First-principles data

formula  symmetry  method  calculated minimum direct energy gap [eV]  direction-averaged hole mass m_h (harmonic mean) [m0]
C9H5N  P-1, triclinic  HSE06+D3(BJ)  3.993  3.355